Simulation summary

## corundum (Al$_{2}$O$_{3}$), substitutional Zn impurity at the Al site
r2SCAN results
unpaired electron number in the q = 0 state: 1
unpaired electron number in the q = -1 state: 0.0

## product complex of the vapor-phase ligand redistribution MoCl$_{5}$ + Zn(C$_{2}$H$_{5}$)$_{2}$ → Mo(C$_{2}$H$_{5}$)Cl$_{4}$ + Zn(C$_{2}$H$_{5}$)Cl, total electron spin 1/2
PW6B95-D3(BJ)//ωB97X-D3(BJ) results
remark: not checked against measurements
ΔH_298 with respect to the isolated reactants: -183.9 kJ mol⁻¹

## clean amorphous InGaZnO$_{4}$ surface, N atom (in C6H18N3Si; bonded to 2 C and Si, and to Zn of the surface) of reacted SiH(NMe2)3 (split into C6H18N3Si (on O and Zn) and H (on Ga)), coverage = 0.86/nm2
PBEsol ΔSCF on r2SCAN+rVV10 geometries results
remark: its lab check passed, but had no case like this; one small patch, and a learned potential made the glass; other products may be lower
N 1s XPS peak position on a binding-energy scale zeroed at the adsorbate-free surface's vacuum level and calibrated with one measured line: 405.32 eV

## Si(100)-(2×1), with one H on each dimer atom, etch step (*Si)2(*SiH)SiBr + H2O(g) → (*Si)2SiBr(OH) + *SiH2 (H2O breaking the Si-Si dimer bond), 1.18 nm² cell
r2SCAN+rVV10 results
remark: this method missed its lab check on barriers
activation barrier relative to the adsorbed reactants: 1.50 eV
energy of the transition state with respect to the infinitely separated reactants: 1.20 eV
E$_{a}$,rev: 2.01 eV
effective barrier (largest energy rise from an earlier to a later state along the pathway): 1.50 eV

## Rh(EtCp) adsorbed on Rh(111) precovered with 3.0 I per nm², surface cell area 1.01 nm²
r2SCAN+rVV10//rev-vdW-DF2 results
remark: the same calculation in rev-vdW-DF2 missed its lab check on clean surfaces; the slab's lower magnetic state isn't used
energy of formation from Rh(s), CH$_{4}$(g) and H$_{2}$(g): 6.75 eV
shift in adsorption energy vs. the clean surface (positive if weaker): 0.14 eV

## NO(ads) on Mo(110)
detailed balance with unit sticking on rev-vdW-DF2 results
remark: this method missed its lab check on binding energies
base-10 logarithm of the desorption rate constant in s⁻¹ at 200 °C: -23.5
base-10 logarithm of the desorption rate constant in s⁻¹ at 300 °C: -16.5
base-10 logarithm of the desorption rate constant in s⁻¹ at 400 °C: -11.5

## gaseous ZnCl2(PH3), name: dichloro(phosphine)zinc
ωB97M-V without VV10//ωB97X-D3(BJ) results
permanent electric dipole moment: 5.73 D

## SnFCl$_{2}$ + Cl channel of gas-phase SnFCl$_{3}$ dissociation
ωB97M-V//ωB97X-D3(BJ) results
remark: not checked against measurements
BDE(0 K): 3.56 eV

## N interstitial at the Σ3 (112)[1$\bar{1}$0] symmetric tilt grain boundary in CsCl-type RhAl, 0.87 nm² per solute atom
r2SCAN results
remark: not checked against measurements
ΔE$_{seg}$ for the preferred segregation site, vs an interstitial site in bulk RhAl (<0 = bound): -2.07 eV

## an isolated pair of neutral C and Ne atoms, lowest electronic state found, positive if the Ne end is positive
scalar-relativistic r2SCAN results
electric dipole moment μ(r = 1.3 Å): 3.31 D
electric dipole moment μ(r = 1.4 Å): 2.83 D
electric dipole moment μ(r = 1.5 Å): 2.37 D
electric dipole moment μ(r = 1.6 Å): 1.94 D
electric dipole moment μ(r = 1.8 Å): 1.26 D
electric dipole moment μ(r = 2 Å): 0.78 D

## NbIr (Pmma), r2SCAN structure, axes b < c < a
r2SCAN results
resistivity–mean free path product for transport along a, constant-λ approximation: 10.9 ×10⁻¹⁶ Ω m²
ρ₀λ product along b (constant mean free path approximation): 6.61 ×10⁻¹⁶ Ω m²
ρ₀λ product along c (constant mean free path approximation): 8.51 ×10⁻¹⁶ Ω m²
product of bulk resistivity and electron mean free path ρ$_{0λ}$ (constant λ, conductivity averaged over directions): 8.32 ×10⁻¹⁶ Ω m²

## H2 adsorbed on Al-terminated θ-CuAl2(001)
optB88-vdW//rev-vdW-DF2 results
remark: the same calculation in rev-vdW-DF2 missed its lab check on binding energies
harmonic ΔG$_{ads}$ at 200 °C, 10 Pa: 0.61 eV
harmonic ΔG$_{ads}$ at 300 °C, 10 Pa: 0.73 eV
harmonic ΔG$_{ads}$ at 400 °C, 10 Pa: 0.86 eV